Calculated properties

formula; system; functional; remark; net per-cycle Rh growth at 400 °C [atoms/nm²]
thermal ALD of Rh on Rh(111) from Rh(hfac)(CO)2, then Al(CH3)3; doses: 10 Pa for 2 s then 100 Pa for 10 s, with 5 s purges, hfac: hexafluoroacetylacetonate; a mean-field microkinetic model on optB88-vdW//rev-vdW-DF2 (worse than guessing on published processes); "this model missed its lab check; the model has no sink for the precursor's carbon, so any that stays limits growth; saturation is unsure, as dense layers rebuild the surface; the cycles deposit an excess of the co-reactant's metal, with solid AlF3 favoured; the co-reactant alone keeps depositing its own metal"; 0.00